Simulation summary

HSE gives the (10-10) surface of YZrP2 [R-3m] (8.8 Å film) a calculated E_gap of 0.0 eV. HSE gives the (100) face of tetragonal PtCaGeSi2 [No. 107] (10.7 Å film) a calculated E_gap of 0.0 eV. r²SCAN gives the (010) surface of FeCr2Se4 [C2/m] (9.0 Å film) (remark: doubtful: the gap is so narrow that the bands may be crossed or inverted) a calculated E_gap of 0.1 eV. HISS gives the (100) face of orthorhombic PtNa2S2 [No. 36] (3.6 Å film) a calculated E_gap of 2.2 eV. Experiment gives PtS2 (P-3m1) a band gap of 0.95 eV (layer-type structure). sX-LDA gives orthorhombic platinum disulfide [No. 61] a calculated E_gap of 1.7 eV. GGA-PBEsol predicts that Mn3Co [P63/mmc] has a calculated E_gap of 0.0 eV. HSE gives the (100) face of B19 PdTi (13.6 Å film) a calculated E_gap of 0.0 eV. rVV10 predicts that a sheet of monoclinic Sn3Ge2S2Se8 [No. 8] (2 layers) has a calculated E_gap of 0.2 eV.